First-principles data

With DFT (r2SCAN), we obtain for Sr2MgAg4In3 [P-4m2] a states at the Fermi level per eV per atom of its element (Sr 4d) of 0.67, a states at the Fermi level per eV per atom of its element (Ag 4d) of 0.061, a states at the Fermi level per eV per atom of its element (In 5s) of 0.051 and a states at the Fermi level per eV per atom of its element (In 5p) of 0.89.
Calculations on TiFeIn$_{5}$ [P4/mmm, No. 123] with DFT (r2SCAN) yield a plasma frequency of 2.82 eV, a rms Fermi velocity of 3.64 ×10⁵ m/s, a resistivity times mean free path of 23.8 ×10⁻¹⁶ Ω m², a lowest plasma frequency of 2.63 eV, a highest plasma frequency of 3.15 eV and a resistivity times mean free path along best axis of 20.3 ×10⁻¹⁶ Ω m².
Calculations on Ca$_{2}$Pd$_{2}$Sn [Fdd2, No. 43] with DFT (r2SCAN) yield an electrons per atom (filled shells, Pd 4d) of 9.6, a band centre from the Fermi level (filled shells, Pd 4d) of -3.15 eV, an electrons per atom (filled shells, Sn 5s) of 1.5, a band centre from the Fermi level (filled shells, Sn 5s) of -7.78 eV, an electrons per atom (filled shells, Sn 5p) of 3.5 and a band centre from the Fermi level (filled shells, Sn 5p) of -2.62 eV.
With r2SCAN+U, we obtain for Na$_{2}$Ni$_{2}$B$_{12}$O$_{21}$ [C2/c, No. 15] a mean Bader basin volume (Na) of 9.2 Å³, a mean Bader basin volume (Ni) of 9.2 Å³, a mean Bader basin volume (B) of 1.4 Å³ and a mean Bader basin volume (O) of 14.0 Å³.
Calculations on Ba$_{6}$RhPt$_{2}$ [Pnnm, No. 58] with DFT (r2SCAN) yield a volume of 43.3 Å³/atom.
With DFT (r2SCAN), we obtain for Rh$_{3}$PtGa$_{2}$ [Pmc2$_{1}$, No. 26] a permittivity at 633 nm (ε1) of -8.4 and a permittivity at 633 nm (ε2) of 28.
Calculations on SrGa$_{6}$ [P4/mmm, No. 123] with DFT (r2SCAN) yield a wavelength (dip in reflectance) of 480 nm and a reflectance (dip in reflectance) of 58 %.
With DFT (r2SCAN), we obtain for InGa3N4 [Cm] a mean Bader basin volume (In) of 14.1 Å³, a mean Bader basin volume (Ga) of 9.6 Å³ and a mean Bader basin volume (N) of 14.0 Å³.
Calculations on TiNb$_{2}$Ga [P4/mmm, No. 123] with DFT (r2SCAN) yield an absorption of a small sphere in water (400 to 700 nm) of 11 μm²/μm³ and an absorption of a small sphere in water (700 to 1350 nm) of 4.0 μm²/μm³.
With r2SCAN+rVV10, we obtain for InSnS$_{3}$ [P$\bar{3}$1m, No. 162] a bulk modulus of 32 GPa.
With DFT (r2SCAN), we obtain for Ba$_{2}$Co$_{2}$As$_{2}$N [P$\bar{1}$, No. 2] a shear modulus of 32.9 GPa, a Young's modulus of 82.7 GPa, a Poisson ratio of 0.26, a density of 6.19 g/cm³, a hydrostatic bulk modulus of 55.7 GPa and a universal anisotropy index of 0.60.
With DFT (r2SCAN), we obtain for Ba$_{3}$(Te$_{2}$O$_{5}$)(TeO$_{3}$)Br$_{2}$ [Pnma, No. 62] a hole mass (along b) of 2.1 m_e, a hole mass (along a) of 46 m_e and a hole mass (along c) of 47 m_e.